First-principles data

CeLi2N2 [P-3m1, No. 164] / r²SCAN / crystallographic density D_x: 5.02 g/cc / formation energy with respect to competing phases: -145 meV atom⁻¹ / cohesive energy: 4.46 eV/atom
In2ZrBr6 [Fm-3m] / r2SCAN+rVV10 / crystallographic density D_x: 4.68 g/cc / formation energy with respect to competing phases: 20 meV atom⁻¹ / cohesive energy: 3.46 eV/atom
Ti2HoKO6 [C2/m, No. 12] / r²SCAN / high-frequency dielectric constant: 5.63 / frequency of the lowest-lying optic mode at the zone centre: 38 cm^-1 / ω_max(Γ) with LO–TO splitting: 825 cm^-1 / mean wavenumber of the polar vibrational modes: 44 cm^-1
NaTaO3 [R3c] / evGW0 from r2SCAN / E_g^dir (evGW₀): 5.11 eV; vs experimental value: NaTaO3 (orthorhombic, Pnma): band gap 4.1 eV (direct)
P4S [Amm2, No. 38] / r²SCAN / volume: 24.9 Å^3/atom
Sr2PtH4 [I4/mmm] / GGA-PBEsol / volume: 15.5 Å^3/atom
GaSiP [Cm, No. 8] / HSE / calculated lowest direct bandgap: 0.41 eV / crystallographic density D_x: 3.51 g/cc
SnNiCu2 [F-43m, No. 216] / r2SCAN+rVV10 / crystallographic density D_x: 9.53 g/cc / formation energy with respect to competing phases: 90 meV atom⁻¹ / cohesive energy: 4.19 eV/atom / DOS at the Fermi level: 0.36 per eV per atom
AuCu3-type ThSn3 [Pm-3m] / r2SCAN+rVV10 / solar absorptivity of a planar surface: 27 % / plasmonic figure of merit −ε′/ε″ at 800 nm: 0.73
Ir2Zr2SbAs [P-4m2, No. 115] / r2SCAN+rVV10 / magnetic moment: 0.00 μB per atom
GaIr4Ge3 [Pm, No. 6] / r²SCAN / magnetic moment: 0.00 μB per atom
In5Sn3Ta4S8 [P3m1] / r2SCAN+rVV10 / magnetic moment: 0.00 μB per atom
chalcostibite copper antimony disulphide [Pnma, No. 62] / r2SCAN+D4 / DOS effective mass of electrons m_de: 2.55 m₀ / minimum energy separation to the next conduction band for states near the CBM: 0.00 eV / m*_e along the lightest axis: 0.41 m₀ / electron effective mass in the heaviest direction: 1.13 m₀ / energy separation to the next conduction band at the CBM: 0.00 eV / density of states effective mass of holes m_dh: 3.18 m₀
Bi2CdHfO6 [R3] / HSE / calculated lowest direct bandgap: 4.52 eV / crystallographic density D_x: 7.30 g/cc / formation energy with respect to competing phases: 81 meV atom⁻¹
CaCd2Sb2 [P-3m1] / r²SCAN / AMSET input high-frequency relative permittivity: 13.3 / deformation potential constant for holes: 2.2 eV / POP share of the total hole scattering rate at 600 K (pure crystal): 92 % / AMSET-predicted p-type electrical conductivity at a carrier density of 10¹⁹ cm⁻³ and T = 600 K: 159 S/cm
RhTeBr [C2/m, No. 12] / r2SCAN+rVV10, averaged at 300 K / mean hole effective mass m_h*: 1.27 m₀
Sn2PdNb4Si [I4/mcm, No. 140] / r2SCAN, from the Fermi surface / average plasma frequency: 1.91 eV
Ca2ScNbO6 [R3] / DFT-LDA / volume: 11.9 Å^3/atom
Be15Hf6B8 [Fm-3m, No. 225] / r²SCAN / ω_max(Γ) without LO-TO splitting: 719 cm^-1 / frequency of the lowest-lying optical mode: 42 cm^-1 / phonon ω_rms: 482 cm^-1
D0a Ni3Ta / r²SCAN / calculated bandgap: 0.00 eV
NbLiTe2 [P21/m, No. 11] / r²SCAN / magnetic moment: 0.00 μB per atom
zinc-blende InP [F-43m] / r2SCAN+rVV10 / crystallographic density D_x: 4.75 g/cc / formation energy with respect to competing phases: -251 meV atom⁻¹ / cohesive energy: 3.45 eV/atom; vs experimental value: density 4.78 g/cm³ (zincblende), cohesive energy 157.4 kcal/mol (sphalerite, heat of atomization from formation and evaporation heats)
Bi2PdZr6 [P-62m, No. 189] / r²SCAN / electrical resistivity due to phonon scattering at 300 K along the least resistive direction: 22.64 micro-ohm cm
SrAg2Sn2 [I4/mmm] / r²SCAN / formation enthalpy: -0.38 eV/atom